Simulation summary

crystal	case	method	remark	result
amorphous WO3 with 4.1 OH per nm² (a model of tungsten's native oxide)	reaction O-H* + Ru(chd)(CO)3 → O-Ru(CO)3(chd·H)* (Ru(chd)(CO)3 = tricarbonyl(1,3-cyclohexadiene)ruthenium), 1.46 nm² cell	r2SCAN+rVV10	one patch of a glass that a learned potential made	newly formed H-C bond length in the product 1.09 Å; newly formed Ru-O bond length in the product 2.10 Å
SiOCH model surface of methylated a-SiO₂ (2.8 Si-CH₃/nm², 1.4 OH/nm²)	reaction O-H* + CCTBA → O-Co2(CO)6(C6H10·H)* (CCTBA = dicobalt hexacarbonyl tert-butylacetylene), A = 1.45 nm² per cell	r2SCAN+rVV10	one patch of a glass that a learned potential made; the slab may have a lower form	newly formed H-C bond length in the product 1.09 Å; newly formed Co-O bond length in the product 1.95 Å
(0001) surface of β-Si₃N₄ with 6.0 OH and 6.0 NH groups per square nanometre	reaction O-H* + Ru(C6H6)(chd) → O-Ru(C6H6)(chd·H)* (Ru(C6H6)(chd) = (benzene)(1,3-cyclohexadiene)ruthenium), A = 1.50 nm² per cell	r2SCAN+rVV10	the slab has a lower form	newly formed H-C bond length in the product 1.09 Å; newly formed Ru-O bond length in the product 2.35 Å
Si(100)-(2×1), with one NH2 and one H on each dimer, and every NH2 on the same side of the row	reaction N-H* + Ru(dmbd)(CO)3 → N-Ru(CO)3(dmbd·H)* (Ru(dmbd)(CO)3 = tricarbonyl(2,3-dimethylbutadiene)ruthenium), 1.18 nm² cell	r2SCAN+rVV10	-	newly formed H-C bond length in the product 1.11 Å; newly formed Ru-N bond length in the product 2.04 Å
4H-SiC(0001), with one H on each top Si atom	reaction Si-H* + Ru(dmbd)(CO)3 → Si-Ru(CO)3(dmbd·H)* (Ru(dmbd)(CO)3 = tricarbonyl(2,3-dimethylbutadiene)ruthenium), 0.98 nm² cell	r2SCAN+rVV10	on the hexagonally stacked one of this polytype's two terraces	newly formed H-C bond length in the product 1.14 Å; newly formed Ru-Si bond length in the product 2.85 Å
hydrogen-passivated Si₀.₅Ge₀.₅(100)-(2×1) surface with a single H on every dimer atom	reaction Ge-H* + Ru(dmbd)(CO)3 → Ge-Ru(CO)3(dmbd·H)* (Ru(dmbd)(CO)3 = tricarbonyl(2,3-dimethylbutadiene)ruthenium), A = 1.22 nm² per cell	r2SCAN+rVV10	one random arrangement of the alloy	newly formed H-C bond length in the product 1.13 Å; newly formed Ru-Ge bond length in the product 2.59 Å
hydroxylated hexagonal La2O3(0001), with 10.0 OH per nm²	reaction O-H* + Ru(dmbd)(CO)3 → O-Ru(CO)3(dmbd·H)* (Ru(dmbd)(CO)3 = tricarbonyl(2,3-dimethylbutadiene)ruthenium), 1.20 nm² cell	r2SCAN+rVV10	other bonds change too; the slab has a lower form; the surface has many forms, and lower ones may exist	newly formed H-C bond length in the product 1.11 Å; newly formed Ru-O bond length in the product 1.97 Å
amorphous MoO₃ with 4.1 × 10¹⁴ OH/cm² (model of Mo native oxide)	reaction O-H* + Mo(PhEt)2 → O-Mo(PhEt)(PhEt·H)* (Mo(PhEt)2 = bis(ethylbenzene)molybdenum), A = 1.46 nm² per cell	r2SCAN+rVV10	one patch of a glass that a learned potential made; other bonds change too	newly formed H-C bond length in the product 1.10 Å; newly formed Mo-O bond length in the product 2.02 Å
amorphous Si₂N₂O slab bearing NH₂ (1.7 nm⁻²), OH (3.4 nm⁻²) and NH (3.4 nm⁻²)	reaction N-H* + Ru(dmbd)(CO)3 → N-Ru(CO)3(dmbd·H)* (Ru(dmbd)(CO)3 = tricarbonyl(2,3-dimethylbutadiene)ruthenium), A = 1.18 nm² per cell	r2SCAN+rVV10	its edge-sharing tetrahedra may be unusually reactive; one patch of a glass that a learned potential made; the slab has a lower form	newly formed H-C bond length in the product 1.11 Å; newly formed Ru-N bond length in the product 2.04 Å